DFT results

Calculations on K5CuO2I2 [Pbam] with HSE06 yield a calculated energy band gap of 2.88 eV.
With r2SCAN+rVV10, we obtain for Cs2BeSiO4 [C2, No. 5] a Debye sound velocity of 2.00 km/s, a maximum speed of sound in any direction of 6.57 km/s, a minimum sound velocity over all directions of 0.90 km/s, a Zac (polycrystalline) of 16.7 MRayl and a Cahill's glass limit of the phonon thermal conductivity at room temperature of 0.61 W/(m·K).
With r²SCAN, we obtain for GdVO4 [P3121, No. 152] a net magnetic moment μ of 1.17 μB per atom.
With r²SCAN, we obtain for MoAl4 [Im-3m, No. 229] a mass density of 3.34 g cm⁻³, an energy relative to competing phases of 249 meV per atom and an energy of cohesion of 4.05 eV atom⁻¹. As measured, MoAl4 (Cm) has a density of 4.287 g/cm³ (X-ray).